Calculated properties

Compound & Space group & System & Theory & Result \\
\hline
YTlSSe & P63mc & (11-20) surface, 6.0 Å film & HISS & electron affinity 2.2 eV \\
AuBaLaTe3 & Cmcm, orthorhombic & neutral gold antisite on the lanthanum site, pure-element reservoirs, 36-atom supercell & DFT (PBEsol) & defect formation energy 5.7 eV \\